DFT (r2SCAN) predicts that TaVO₅ (No. 63) has a density of 4.44 g cm⁻³, a ΔE vs. competing phases of -37 meV per atom and a cohesive energy (E_coh) of 6.67 eV per atom.

r²SCAN+rVV10 gives Sn2S3 (R-3) a bulk modulus of 35 GPa.

DFT (r2SCAN) predicts that FeCo₂BeSi₂ (No. 65) has a density of 6.78 g cm⁻³, a ΔE vs. competing phases of 67 meV per atom, a cohesive energy (E_coh) of 4.90 eV per atom and an electronic DOS g(EF) of 0.21 per eV per atom.

In experiments on SO3 (β, P21/c), the formation enthalpy is -454.5 kJ/mol (298 K). DFT (r2SCAN) predicts that sulfur(VI) oxide (SO₃) (No. 19) has a formation energy of -1.12 eV per atom.

r²SCAN+rVV10 predicts that GaAlIr₂Te₈ (No. 10) has an exfoliation energy (E_exf) of 37.3 meV/Å² and an exfoliation energy excluding the vdW contribution of 19.4 meV/Å².

DFT (r2SCAN) gives Mn₆Fe₄Ge₃Si₃ (No. 189) a largest atomic magnetic moment of 3.34 Bohr magnetons, a spontaneous magnetization of 1.55 T, a Fermi-level spin polarization magnitude of 35 % and an E(lowest non-FM order) − E(FM) of 23.8 meV per magnetic atom.

r²SCAN+U predicts that CaCrO3 (Pnma) has a net spin moment of 0.00 μ_B/atom.

r²SCAN+rVV10 gives Cu2HgSiTe2Se2 (C2) a density of 6.44 g cm⁻³, a ΔE vs. competing phases of 31 meV per atom and a cohesive energy (E_coh) of 3.25 eV per atom.

r²SCAN+rVV10 gives BaLa2ZnSe5 (I4/mcm) a mean surface energy of the equilibrium morphology of 0.69 J m-2, a percentage of total facet area from the dominant form in the equilibrium morphology of 38 %, an equilibrium crystal shape (ECS) flatness of 1.11, an elongation of the crystal's equilibrium form of 1, a sphericity Ψ of the equilibrium particle shape of 0.96 and an energy of formation for a particle 5 nanometres in size of -1.890 eV per atom.

r²SCAN+rVV10 predicts that Ta8Se7S7 (R3) has a density of 8.64 g cm⁻³, a ΔE vs. competing phases of 27 meV per atom, a cohesive energy (E_coh) of 5.95 eV per atom and an electronic DOS g(EF) of 0.31 per eV per atom.

DFT (r2SCAN) predicts that Zr₆AlGe (No. 225) has a net spin moment of 0.00 μ_B/atom.

r²SCAN+rVV10 predicts that the (30-4) surface of ZnBe4Se4S (P21) has a surface energy of 0.63 J m-2.

r²SCAN+U predicts that Sr3MoO6 (R-3) has a bulk modulus of 102 GPa.

DFT (r2SCAN) predicts that the (0 0 1) surface plane of HoWO₄Br (No. 2) has a surface energy of 0.38 J m-2.

DFT (r2SCAN) predicts that a dilute P solute in Ni₂GeSi₃ (No. 129) has an enthalpy of solution of P of 0.16 eV, a solution energy of P at the solubility limit of 0.47 eV, a ΔV_rel(P) of -1.2 Å^3 and a heat of solution at saturation minus that from the element of 0.31 eV.

DFT (r2SCAN) gives Rb2PdGeO4 (P-1) a theoretical band gap of 1.68 eV.